First-principles data

| formula | symmetry | case | functional | result |
|---|---|---|---|---|
| Ac2HfN2S2 | I4/mmm | - | DFT-PBEsol | optical transition energy (median) 5.406 eV |
| B4BiAsSb2 | Amm2 | (001) in-plane biaxial strain of -1.6% | LAK | optical transition energy (median) 5.304 eV |
| Al3BNP3 | Cm | (010) in-plane biaxial strain of -1% | DFT-PBEsol | optical transition energy (median) 4.590 eV; total energy per atom referenced to zero strain 2.529 meV per atom; mean biaxial stress (tension positive) -2.521 GPa |
| Na2SnSeTe | P21/m | - | DFT-PBEsol | optical transition energy (median) 3.068 eV |
| Ca2AuO2I | R-3m | -0.75% biaxial strain in the (10-10) plane | DFT-PBEsol | optical transition energy (median) 6.300 eV; total energy per atom referenced to zero strain 0.880 meV per atom; mean biaxial stress (tension positive) -0.786 GPa |
| IrAsTe | Pca21 | uniaxial strain ε = -0.75% along [010] | r2SCANh | optical transition energy (median) 4.418 eV |
| GaNbF8 | Cmmm | - | HSE06+D3 | optical transition energy (median) 12.96 eV |
| Rb2Na2Cu2SbP | Pm | - | MVS | optical transition energy (median) 3.969 eV |